Calculations on monoclinic Sr₄Ba₃Ge₁₃ in P2₁/m with r²SCAN yield a shear modulus of 27 GPa and a Young's modulus of 66 GPa.
Calculations on monoclinic SnCdLi₂S₄ in C2 with r2SCAN+rVV10 yield a magnetic moment of 0.00 μB per atom.
With r²SCAN, we obtain for Ta2C in P63mc a formation energy of -0.62 eV per atom. When Ta2C (hexagonal) is measured, the formation enthalpy is -0.701 eV/atom (298 K).
Calculations on the (100) facet of monoclinic Hf₂Pb₃O₁₀ in P2₁/c with r²SCAN yield a surface energy of 1.12 J/m².
With r²SCAN, we obtain for orthorhombic In₅Rh₆Li in Immm a volume of 16.0 Å³ per atom.
With r²SCAN, we obtain for the (001) facet of monoclinic V₄BaO₁₀ in C2/m (remark: on (001), next to O and V) a barrier to splitting gaseous H2 in r2SCAN of 1.58 eV, a transition-state energy for splitting H2 in r2SCAN of 1.58 eV and an energy of H2's fragments side by side in r2SCAN of 1.49 eV.
Calculations on SrCaBiTaO6 in R3 with r²SCAN yield a magnetic moment of 0.00 μB per atom.
With DD-RSH-CAM, we obtain for tetragonal CdHgGeS₄ in I4̄ a theoretical band gap by DD-RSH-CAM of 3.23 eV.